{"compound": "RP Sr3Ti2O7", "system": "(001) film at +2% biaxial strain, space group Cmc21, the ideal Ruddlesden-Popper cell's axes a ≤ b, single domain at 0 K and fixed strain", "method": "DFT (LDA)", "remark": "the same calculation in r2SCAN+rVV10 missed its lab check; functionals give different space groups; the cell is polar, so this may be a frozen ferroelectric's response", "mean static relative permittivity": 103, "total (electronic + ionic) out-of-plane dielectric constant": 22.9, "εs along a": 143, "static κ along the b axis": 143, "static relative permittivity along the c axis": 22.9}
{"compound": "tetragonal (P42/nmc) Hf0.5Zr0.5O2:Y with Y at a cation-site fraction of 6.25% and compensating V_O at an O-site fraction of 1.56%", "system": "clamped to the polar phase's (111) plane at +2% biaxial strain, in its own lowest orientation, one quasi-random Hf15Zr15Y2O63 cell", "method": "r2SCAN+rVV10", "remark": "this method missed its lab check; the tetragonal cell is distorted, and is tetragonal only on average", "εr^S (static, mean)": 35.8, "static permittivity normal to the film at fixed strain, with its fourfold axis at about 55° to the film's normal": 26.2, "minimum principal value of the static relative permittivity tensor at fixed strain": 19.9, "intermediate principal low-frequency dielectric constant at constant strain, ionic plus electronic": 31.1, "greatest principal value of the static relative permittivity tensor at zero strain change": 56.5}
{"compound": "perovskite (SrTiO3)_8 containing 3 substitutional Hf at Ti positions", "system": "one quasi-random cell, stress-free, space group P1, pseudocubic axes a ≤ b ≤ c, single domain at 0 K and fixed strain", "method": "DFT (LDA)", "remark": "the same calculation in r2SCAN+rVV10 missed its lab check; the cell is polar, so this may be a frozen ferroelectric's response; omits the quantum motion that keeps real SrTiO3 non-polar", "mean static relative permittivity": 86.3, "εs along a": 92.5, "static κ along the b axis": 97.7, "static relative permittivity along the c axis": 68.9}
{"compound": "monoclinic (P21/c) ZrO2 with Be on 9.38% of the cation sites and compensating vacancies on 4.69% of the O sites", "system": "stress-free, one quasi-random Zr29Be3O61 cell", "method": "DFT-r2SCAN", "εr^S (static, mean)": 18.6, "minimum principal value of the static relative permittivity tensor at fixed strain": 16.4, "intermediate principal low-frequency dielectric constant at constant strain, ionic plus electronic": 19.3, "greatest principal value of the static relative permittivity tensor at zero strain change": 20.0}
{"compound": "tetragonal P42/nmc ZrO2 with Al substituting 3.12% of the cation sites and F substituting 1.56% of the anion sites", "system": "stress-free, one quasi-random Zr31AlO63F cell", "method": "DFT-r2SCAN", "remark": "the same calculation in r2SCAN+rVV10 missed its lab check", "εr^S (static, mean)": 52.2, "minimum principal value of the static relative permittivity tensor at fixed strain": 18.5, "intermediate principal low-frequency dielectric constant at constant strain, ionic plus electronic": 68.0, "greatest principal value of the static relative permittivity tensor at zero strain change": 69.9}
{"compound": "tetragonal ZrO2 in P42/nmc with Sn at 6.25% of the cation sites and uncompensated O vacancies at 3.12% of the O sites", "system": "stress-free, one quasi-random Zr30Sn2O62 cell", "method": "DFT-r2SCAN", "remark": "the same calculation in r2SCAN+rVV10 missed its lab check", "εr^S (static, mean)": 45.0, "minimum principal value of the static relative permittivity tensor at fixed strain": 19.6, "intermediate principal low-frequency dielectric constant at constant strain, ionic plus electronic": 56.5, "greatest principal value of the static relative permittivity tensor at zero strain change": 58.9}
{"compound": "tetragonal (P42/nmc) ZrO2 with S on 3.12% of the anion sites", "system": "stress-free, Zr32O62S2 cell", "method": "DFT (LDA)", "remark": "the same calculation in r2SCAN+rVV10 missed its lab check; the tetragonal cell is distorted, and is tetragonal only on average; functionals disagree widely", "εr^S (static, mean)": 64.2, "minimum principal value of the static relative permittivity tensor at fixed strain": 20.6, "intermediate principal low-frequency dielectric constant at constant strain, ionic plus electronic": 49.3, "greatest principal value of the static relative permittivity tensor at zero strain change": 122.7}
{"compound": "(100)-oriented TiO2/HfO2 superlattice in the rutile structure", "system": "5 and 1 cation planes in turn, stress-free, space group P2, the ideal rutile cell's axes, single domain at 0 K and fixed strain", "method": "r2SCAN+rVV10 with PBEsol's Born charges and ε∞", "remark": "this method missed its lab check; the rutile cell can't hold a distortion that may lower it; functionals disagree on whether it's polar; the cell is polar, so this may be a frozen ferroelectric's response; undoped rutile TiO2 comes out much too soft", "mean static relative permittivity": 237, "static dielectric constant along the stacking direction": 104, "εs along a": 104, "static κ along the b axis": 141, "static relative permittivity along the c axis": 465}
{"compound": "holmium-doped Hf0.5Zr0.5O2 in the polar Pca2_1 phase, Ho on 6.25% of cation sites with compensating V_O on 1.56% of O sites", "system": "stress-free, one quasi-random Hf15Zr15Ho2O63 cell", "method": "DFT-r2SCAN", "εr^S (static, mean)": 23.6, "low-frequency dielectric constant along [100], the long axis, at constant strain": 20.4, "strain-clamped static dielectric constant εbb": 25.0, "static dielectric tensor component ε33 at fixed strain, with 3 along the polar axis c": 25.3}
{"compound": "polar orthorhombic (Pca21) Hf0.5Zr0.5O2 with Ti on 12.5% of the cation sites", "system": "stress-free, one quasi-random Hf14Zr14Ti4O64 cell", "method": "DFT-PBEsol", "εr^S (static, mean)": 29.2, "low-frequency dielectric constant along [100], the long axis, at constant strain": 24.6, "strain-clamped static dielectric constant εbb": 32.2, "static dielectric tensor component ε33 at fixed strain, with 3 along the polar axis c": 30.7}
{"compound": "rutile TiO2 supercell (16 formula units) containing 1 interstitial H plus 1 Ga substituting for Ti", "system": "lowest arrangement found, stress-free, space group P1, the ideal rutile cell's axes a ≤ b, single domain at 0 K and fixed strain", "method": "r2SCAN+rVV10 with PBEsol's Born charges and ε∞", "remark": "this method missed its lab check; the rutile cell can't hold a distortion that may lower it; functionals disagree over twofold along one direction; the cell is polar, so this may be a frozen ferroelectric's response; undoped rutile TiO2 comes out much too soft", "mean static relative permittivity": 192, "εs along a": 134, "static κ along the b axis": 158, "static relative permittivity along the c axis": 284}
{"compound": "monoclinic (P21/c) HfO2 where Al and Si occupy 12.5% and 6.25% of the cation sites and compensating vacancies occupy 3.12% of the O sites", "system": "stress-free, one quasi-random Hf26Al4Si2O62 cell", "method": "DFT-r2SCAN", "εr^S (static, mean)": 17.0, "minimum principal value of the static relative permittivity tensor at fixed strain": 15.2, "intermediate principal low-frequency dielectric constant at constant strain, ionic plus electronic": 17.5, "greatest principal value of the static relative permittivity tensor at zero strain change": 18.4}
{"compound": "tetragonal ZrO2:Ca,W (P42/nmc, 6.25% Ca and 6.25% W relative to all cations)", "system": "stress-free, one quasi-random Zr28Ca2W2O64 cell", "method": "DFT (LDA)", "remark": "the same calculation in r2SCAN+rVV10 missed its lab check", "εr^S (static, mean)": 36.1, "minimum principal value of the static relative permittivity tensor at fixed strain": 27.3, "intermediate principal low-frequency dielectric constant at constant strain, ionic plus electronic": 35.8, "greatest principal value of the static relative permittivity tensor at zero strain change": 45.1}
{"compound": "rutile TiO2", "system": "(110) film strained 25% of the way to the lattice of RuO2, space group Cmm2, the ideal rutile cell's axes a ≤ b, single domain at 0 K and fixed strain", "method": "DFT-PBEsol", "remark": "the same calculation in r2SCAN+rVV10 missed its lab check; functionals disagree on whether it's polar; the cell is polar, so this may be a frozen ferroelectric's response; its symmetry isn't settled; undoped rutile TiO2 comes out much too soft", "mean static relative permittivity": 394, "total (electronic + ionic) out-of-plane dielectric constant": 399, "εs along a": 326, "static κ along the b axis": 326, "static relative permittivity along the c axis": 530}
{"compound": "HfO2 (polar orthorhombic, No. 29) doped with Y and Nb on 6.25% and 6.25% of the cation sites respectively", "system": "stress-free, one quasi-random Hf28Y2Nb2O64 cell", "method": "DFT-PBEsol", "εr^S (static, mean)": 23.5, "low-frequency dielectric constant along [100], the long axis, at constant strain": 21.0, "strain-clamped static dielectric constant εbb": 26.2, "static dielectric tensor component ε33 at fixed strain, with 3 along the polar axis c": 23.5}
{"compound": "boron-doped Hf0.5Zr0.5O2 in the polar Pca2_1 phase, B on 6.25% of cation sites with compensating V_O on 1.56% of O sites", "system": "stress-free, one quasi-random Hf15Zr15B2O63 cell", "method": "DFT (LDA)", "εr^S (static, mean)": 22.7, "low-frequency dielectric constant along [100], the long axis, at constant strain": 19.0, "strain-clamped static dielectric constant εbb": 23.7, "static dielectric tensor component ε33 at fixed strain, with 3 along the polar axis c": 25.3}
{"compound": "(100)-oriented TiO2/SiO2 superlattice in the rutile structure", "system": "7 and 1 cation planes in turn, stress-free, space group P2/m, the ideal rutile cell's axes, single domain at 0 K and fixed strain", "method": "r2SCAN+rVV10 with PBEsol's Born charges and ε∞", "remark": "this method missed its lab check; undoped rutile TiO2 comes out much too soft", "mean static relative permittivity": 122, "static dielectric constant along the stacking direction": 78.2, "εs along a": 78.3, "static κ along the b axis": 88.5, "static relative permittivity along the c axis": 199}
{"compound": "rock-salt MgO with 6 Be for Mg in 16 formula units", "system": "one quasi-random cell, stress-free, space group P1, pseudocubic axes a ≤ b ≤ c, single domain at 0 K and fixed strain", "method": "DFT-PBEsol", "remark": "the same calculation in r2SCAN+rVV10 missed its lab check; the rock-salt cell is probably only metastable; the rock-salt cell is far from its ideal form; r2SCAN+rVV10 misses the rise in permittivity seen in real (Be,Mg)O films", "mean static relative permittivity": 9.86, "εs along a": 7.76, "static κ along the b axis": 12.2, "static relative permittivity along the c axis": 9.58}
{"compound": "t-ZrO2 (space group P42/nmc) co-doped with 3.12% La and 3.12% Ga on cation sites plus 1.56% compensating V_O per O site", "system": "stress-free, one quasi-random Zr30LaGaO63 cell", "method": "DFT-HSE06", "remark": "the same calculation in r2SCAN+rVV10 missed its lab check; the tetragonal cell is distorted, and is tetragonal only on average", "εr^S (static, mean)": 41.5, "minimum principal value of the static relative permittivity tensor at fixed strain": 20.2, "intermediate principal low-frequency dielectric constant at constant strain, ionic plus electronic": 45.4, "greatest principal value of the static relative permittivity tensor at zero strain change": 59.0}
{"compound": "monoclinic HfO2 (P21/c) with 3.12% of its metal sites occupied by Si and 3.12% of its O sites empty, the vacancies being uncompensated", "system": "stress-free, one quasi-random Hf31SiO62 cell", "method": "DFT-HSE06", "remark": "not checked against measurements", "εr^S (static, mean)": 17.8, "mean high-frequency relative permittivity": 4.53, "minimum principal value of the static relative permittivity tensor at fixed strain": 14.5, "intermediate principal low-frequency dielectric constant at constant strain, ionic plus electronic": 17.5, "greatest principal value of the static relative permittivity tensor at zero strain change": 21.4}
{"compound": "tetragonal (P42/nmc) ZrO2 with Sr on 6.25% of the cation sites and compensating vacancies on 3.12% of the O sites", "system": "clamped to the polar phase's (001) plane at 0% biaxial strain, in its own lowest orientation, one quasi-random Zr30Sr2O62 cell", "method": "DFT (LDA)", "remark": "the same calculation in r2SCAN+rVV10 missed its lab check", "εr^S (static, mean)": 54.5, "static κ normal to the film at fixed strain, in-plane fourfold axis": 84.6, "minimum principal value of the static relative permittivity tensor at fixed strain": 24.2, "intermediate principal low-frequency dielectric constant at constant strain, ionic plus electronic": 42.8, "greatest principal value of the static relative permittivity tensor at zero strain change": 96.6}
{"compound": "ZrO2 in the tetragonal P42/nmc phase with 9.38% silicon substitution on the cation sublattice", "system": "stress-free, one quasi-random Zr29Si3O64 cell", "method": "r2SCAN+rVV10", "remark": "this method missed its lab check; the tetragonal cell is distorted, and is tetragonal only on average; the cell is held, and may deform if free", "εr^S (static, mean)": 37.8, "minimum principal value of the static relative permittivity tensor at fixed strain": 19.0, "intermediate principal low-frequency dielectric constant at constant strain, ionic plus electronic": 39.0, "greatest principal value of the static relative permittivity tensor at zero strain change": 55.4}
{"compound": "monoclinic (P21/c) ZrO2 with Si on 12.5% of the cation sites", "system": "stress-free, one quasi-random Zr28Si4O64 cell", "method": "DFT-HSE06", "remark": "the monoclinic phase is strongly distorted; a more distorted form of the stress-free monoclinic phase is lower", "εr^S (static, mean)": 21.2, "minimum principal value of the static relative permittivity tensor at fixed strain": 17.8, "intermediate principal low-frequency dielectric constant at constant strain, ionic plus electronic": 21.3, "greatest principal value of the static relative permittivity tensor at zero strain change": 24.5}
{"compound": "tetragonal (P42/nmc) ZrO2:Y with Y at a cation-site fraction of 6.25% and compensating V_O at an O-site fraction of 1.56%", "system": "clamped to the polar phase's (111) plane at 0% biaxial strain, in its own lowest orientation, one quasi-random Zr30Y2O63 cell", "method": "DFT (LDA)", "remark": "the same calculation in r2SCAN+rVV10 missed its lab check", "εr^S (static, mean)": 36.5, "static permittivity normal to the film at fixed strain, with its fourfold axis at about 55° to the film's normal": 34.5, "minimum principal value of the static relative permittivity tensor at fixed strain": 22.7, "intermediate principal low-frequency dielectric constant at constant strain, ionic plus electronic": 42.0, "greatest principal value of the static relative permittivity tensor at zero strain change": 44.6}
{"compound": "tetragonal (P42/nmc) ZrO2 doped with La on 6.25% of the cation sites, with compensating vacancies on 1.56% and uncompensated vacancies on 1.56% of the O sites", "system": "stress-free, one quasi-random Zr30La2O62 cell", "method": "DFT-r2SCAN", "remark": "the same calculation in r2SCAN+rVV10 missed its lab check", "εr^S (static, mean)": 50.9, "minimum principal value of the static relative permittivity tensor at fixed strain": 21.3, "intermediate principal low-frequency dielectric constant at constant strain, ionic plus electronic": 57.4, "greatest principal value of the static relative permittivity tensor at zero strain change": 74.0}
{"compound": "tetragonal (P42/nmc) ZrO2:Er with Er at a cation-site fraction of 12.5% and compensating V_O at an O-site fraction of 3.12%", "system": "stress-free, one quasi-random Zr28Er4O62 cell", "method": "DFT-PBEsol", "remark": "the same calculation in r2SCAN+rVV10 missed its lab check", "εr^S (static, mean)": 38.3, "minimum principal value of the static relative permittivity tensor at fixed strain": 29.0, "intermediate principal low-frequency dielectric constant at constant strain, ionic plus electronic": 38.9, "greatest principal value of the static relative permittivity tensor at zero strain change": 47.0}
{"compound": "Hf0.5Zr0.5O2 in the tetragonal P42/nmc phase with 6.25% silicon substitution on the cation sublattice", "system": "clamped to the polar phase's (111) plane at -2% biaxial strain, in its own lowest orientation, one quasi-random Hf15Zr15Si2O64 cell", "method": "DFT (LDA)", "remark": "the same calculation in r2SCAN+rVV10 missed its lab check; the tetragonal cell is distorted, and is tetragonal only on average", "εr^S (static, mean)": 29.2, "static permittivity normal to the film at fixed strain, with its fourfold axis at about 55° to the film's normal": 32.6, "minimum principal value of the static relative permittivity tensor at fixed strain": 19.2, "intermediate principal low-frequency dielectric constant at constant strain, ionic plus electronic": 30.4, "greatest principal value of the static relative permittivity tensor at zero strain change": 37.9}
{"compound": "calcium-doped monoclinic ZrO2, S.G. P21/c, 3.12% cation-site doping, O-site vacancies 1.56% compensating and 1.56% uncompensated", "system": "stress-free, one quasi-random Zr31CaO62 cell", "method": "DFT-r2SCAN", "remark": "not checked against measurements", "εr^S (static, mean)": 20.0, "mean high-frequency relative permittivity": 4.98, "minimum principal value of the static relative permittivity tensor at fixed strain": 16.7, "intermediate principal low-frequency dielectric constant at constant strain, ionic plus electronic": 20.9, "greatest principal value of the static relative permittivity tensor at zero strain change": 22.4}
{"compound": "polar orthorhombic (Pca2_1) HfO2, Y on 12.5% of cation sites, Ti on 6.25% of cation sites, compensating O vacancies on 3.12% of O sites", "system": "stress-free, one quasi-random Hf26Y4Ti2O62 cell", "method": "DFT-r2SCAN", "remark": "the polar phase is strongly distorted", "εr^S (static, mean)": 23.6, "low-frequency dielectric constant along [100], the long axis, at constant strain": 20.3, "strain-clamped static dielectric constant εbb": 24.5, "static dielectric tensor component ε33 at fixed strain, with 3 along the polar axis c": 25.9}
{"compound": "polar orthorhombic ZrO2 with Ce substituting for 9.38% of the cations", "system": "stress-free, one quasi-random Zr29Ce3O64 cell", "method": "DFT-r2SCAN", "εr^S (static, mean)": 28.1, "low-frequency dielectric constant along [100], the long axis, at constant strain": 23.3, "strain-clamped static dielectric constant εbb": 29.6, "static dielectric tensor component ε33 at fixed strain, with 3 along the polar axis c": 31.4}
{"compound": "tetragonal Hf0.5Zr0.5O2 in P42/nmc with Ge at 6.25% of the cation sites and uncompensated O vacancies at 3.12% of the O sites", "system": "stress-free, one quasi-random Hf15Zr15Ge2O62 cell", "method": "DFT (LDA)", "remark": "the same calculation in r2SCAN+rVV10 missed its lab check; the cell is held, and may deform if free", "εr^S (static, mean)": 37.8, "minimum principal value of the static relative permittivity tensor at fixed strain": 21.1, "intermediate principal low-frequency dielectric constant at constant strain, ionic plus electronic": 42.6, "greatest principal value of the static relative permittivity tensor at zero strain change": 49.7}
{"compound": "polar orthorhombic (Pca2_1) Hf0.5Zr0.5O2, Gd on 6.25% of cation sites, Ce on 3.12% of cation sites, compensating O vacancies on 1.56% of O sites", "system": "stress-free, one quasi-random Zr15Hf14Gd2CeO63 cell", "method": "r2SCAN+rVV10", "εr^S (static, mean)": 23.9, "low-frequency dielectric constant along [100], the long axis, at constant strain": 20.7, "strain-clamped static dielectric constant εbb": 25.0, "static dielectric tensor component ε33 at fixed strain, with 3 along the polar axis c": 25.9}